iridium diarsenide (IrAs2) (Fdd2), temperature: 300, doping: 20 by r2SCAN's bands with HSE06's correction to the gap (with spin-orbit coupling) => calculated band gap (+) or band overlap (−) with spin–orbit coupling 0.91 eV
OsSi4P4 (P1), (10-1) face by DFT (r2SCAN) (remark: may be polar) => specific surface energy 1.53 J/m2
Li6Zn3N4 (P3m1) by DFT (r2SCAN) => calculated band gap Eg 0.96 eV
BaNi3As2 (C2/m) by DFT (r2SCAN) => modulus of rigidity (G) 25 GPa, elastic modulus 68 GPa
Fe2NiRhAs8 (P-1) by DFT (r2SCAN) => bulk elastic modulus 129 GPa
NbWTe4 (Cm) by r2SCAN+rVV10 => formation enthalpy -0.31 eV/atom
Nb3Mo2In2B5 (Cmcm) by r2SCAN+rVV10 => modulus of rigidity (G) 98 GPa, elastic modulus 247 GPa
MgPtZn (Imma), (101) face, slab: large by RPBE => DFT-RPBE adsorption energy E_ads of C 3.67 eV
Ti11IrO24 (C2) by r2SCAN+U => modulus of rigidity (G) 63 GPa, elastic modulus 171 GPa
Li3CaYSiN4 (C2/m) by DD-r2SCANH with spin-orbit coupling => calculated band gap Eg 3.29 eV
Ba8Hf8O23(O2) (Pmmm) by DFT (r2SCAN) => modulus of rigidity (G) 106 GPa, elastic modulus 262 GPa
ordered ZnZr0.5Ti0.5N2 (Pc) by HSEsol => average volume per atom 11.2 Å3/atom
LiGaGeO4 (R3) by DFT (r2SCAN) => EST(h⁺) 0.84 eV, self-trapped hole (STH) level above Ev 2.07 eV
minrecordite (CaZn(CO3)2) by DFT (r2SCAN) => bulk elastic modulus 106 GPa
Pt4Bi3Sb5 (Pm) by DFT (r2SCAN) => D_calc 11.18 g cm⁻³, energy relative to competing phases 15 meV atom⁻¹, cohesive energy of the solid 3.94 eV/atom, density of states at the Fermi level 0.30 per eV per atom
Zr25Pd3Ge12 (P63/mcm) by DFT (r2SCAN) => bulk elastic modulus 126 GPa